| Crystal | Space group | Method | Result |
|---|---|---|---|
| C14H18ClNO3 | No. 2 | r²SCAN+rVV10 | nearest neighbours (H–N) 1.02 Å; nearest neighbours (C–H) 1.08 Å; nearest neighbours (C–O) 1.21 Å; nearest neighbours (C–N) 1.37 Å; nearest neighbours (C–C) 1.38 Å; nearest neighbours (C–Cl) 1.75 Å |
| cesium lithium americium iodide (Cs2LiAmI6) | No. 225 | r²SCAN+rVV10 | nearest neighbours (Li–I) 2.92 Å; nearest neighbours (Am–I) 3.06 Å; nearest neighbours (Cs–I) 4.23 Å |
| Fe-Pd-Au compound FePd14Au | No. 38 | DFT-r2SCAN | nearest neighbours (Fe–Pd) 2.72 Å; nearest neighbours (Pd–Pd) 2.73 Å; nearest neighbours (Pd–Au) 2.75 Å |
| NiCu6Y2Ba4O15 | No. 8 | r²SCAN+U | nearest neighbours (Cu–O) 1.82 Å; nearest neighbours (Ni–O) 1.92 Å; nearest neighbours (Y–O) 2.38 Å; nearest neighbours (Ba–O) 2.73 Å |
| Y-Rh-Zn compound Y3RhZn8 | No. 160 | DFT-r2SCAN | nearest neighbours (Zn–Zn) 2.58 Å; nearest neighbours (Y–Rh) 2.79 Å; nearest neighbours (Y–Zn) 2.97 Å |
| cobalt manganese oxide (Co5Mn3O16) | No. 8 | r²SCAN+U | nearest neighbours (Co–O) 1.83 Å; nearest neighbours (Mn–O) 1.87 Å |
| Rb3Tb3ZrS8 | R-3m | r²SCAN+rVV10 | nearest neighbours (Zr–S) 2.61 Å; nearest neighbours (Tb–S) 2.74 Å; nearest neighbours (Rb–S) 3.29 Å |
| Ti3NbAl2C2 | P3m1 | DFT-r2SCAN | nearest neighbours (Ti–C) 2.10 Å; nearest neighbours (Nb–C) 2.19 Å; nearest neighbours (Ti–Al) 2.87 Å |
| Mn-Fe compound Mn7Fe | No. 225 | DFT-r2SCAN | nearest neighbours (Mn–Fe) 2.67 Å; nearest neighbours (Mn–Mn) 2.67 Å |
| V-Pd-Pt compound V2PdPt3 | No. 25 | DFT-r2SCAN | nearest neighbours (Pd–Pt) 2.69 Å; nearest neighbours (V–Pt) 2.69 Å |
| francium americium chloride (Fr3Am2Cl8) | No. 2 | r²SCAN+rVV10 | nearest neighbours (Am–Cl) 2.76 Å; nearest neighbours (Fr–Cl) 3.37 Å |
| lanthanum platinum phosphide (La2Pt3P) | No. 69 | DFT-r2SCAN | nearest neighbours (Pt–P) 2.36 Å; nearest neighbours (La–Pt) 3.17 Å |
| RbPuO4 | P21/c | r²SCAN+U | nearest neighbours (Pu–O) 1.80 Å; nearest neighbours (Rb–O) 2.86 Å |
| K2Ti2Se5 | C2/c | r²SCAN+rVV10 | nearest neighbours (Ti–Se) 2.38 Å; nearest neighbours (K–Se) 3.19 Å |
| Cs2VF6 | Cmcm | r²SCAN+U | nearest neighbours (V–F) 1.78 Å; nearest neighbours (Cs–F) 3.09 Å |
| MgAg6Zn8 | R-3 | DFT-r2SCAN | nearest neighbours (Zn–Zn) 2.54 Å; nearest neighbours (Ag–Zn) 2.56 Å; nearest neighbours (Mg–Ag) 2.80 Å |
| Fe-Pd compound Fe15Pd | No. 221 | DFT-r2SCAN | nearest neighbours (Fe–Fe) 2.45 Å; nearest neighbours (Fe–Pd) 2.54 Å |
| cesium silver iodide (Cs6AgI5) | No. 12 | r²SCAN+rVV10 | nearest neighbours (Cs–Ag) 3.78 Å; nearest neighbours (Cs–I) 3.82 Å |
| calcium platinum antimonide (Ca2PtSb) | No. 11 | r²SCAN+rVV10 | nearest neighbours (Pt–Sb) 2.73 Å; nearest neighbours (Ca–Pt) 3.09 Å |
| In2MnCl2F2 | No. 12 | r²SCAN+U+rVV10 | nearest neighbours (Mn–F) 2.11 Å; nearest neighbours (In–F) 2.46 Å; nearest neighbours (Mn–Cl) 2.53 Å |
| HgB4O7 | Pmn21 | DFT-r2SCAN | nearest neighbours (B–O) 1.42 Å; nearest neighbours (Hg–O) 2.40 Å |
| Ca-La-Al compound CaLa3Al2 | No. 26 | DFT-r2SCAN | nearest neighbours (La–Al) 3.15 Å; nearest neighbours (Ca–Al) 3.43 Å |
| BiB2O4F | P32 | DFT-r2SCAN | nearest neighbours (B–F) 1.44 Å; nearest neighbours (B–O) 1.45 Å; nearest neighbours (Bi–O) 2.19 Å |
| yttrium cobalt arsenide (Y2Co12As7) | No. 174 | DFT-r2SCAN | nearest neighbours (Co–As) 2.23 Å; nearest neighbours (Y–As) 2.92 Å |
| Gd2OsB6 | Pbam | DFT-r2SCAN | nearest neighbours (B–B) 1.73 Å; nearest neighbours (Os–B) 2.35 Å; nearest neighbours (Gd–B) 2.63 Å |
| InZr4Se8 | R-3m | r²SCAN+rVV10 | nearest neighbours (Zr–Se) 2.69 Å; nearest neighbours (In–Se) 2.98 Å |
| lanthanum palladium germanide (La4PdGe) | No. 59 | DFT-r2SCAN | nearest neighbours (La–Pd) 2.83 Å; nearest neighbours (La–Ge) 3.20 Å; nearest neighbours (La–La) 3.23 Å |
| Na2SiSe4 | C2/m | r²SCAN+rVV10 | nearest neighbours (Si–Se) 2.20 Å; nearest neighbours (Na–Se) 2.91 Å |
| BaNi2Rh | R-3m | DFT-r2SCAN | nearest neighbours (Ni–Rh) 2.44 Å; nearest neighbours (Ba–Ni) 2.93 Å |
| La-Ni-Ir-Al compound La2NiIr3Al4 | No. 115 | DFT-r2SCAN | nearest neighbours (Ir–Al) 2.44 Å; nearest neighbours (Ni–Al) 2.44 Å; nearest neighbours (La–Ir) 3.24 Å |
| cesium lanthanum copper oxide (CsLaCuO3) | No. 12 | r²SCAN+U | nearest neighbours (Cu–O) 1.93 Å; nearest neighbours (La–O) 2.43 Å; nearest neighbours (Cs–O) 2.97 Å |
| hafnium palladium germanide (Hf2Pd2Ge) | No. 127 | DFT-r2SCAN | nearest neighbours (Hf–Pd) 2.66 Å; nearest neighbours (Pd–Ge) 2.82 Å |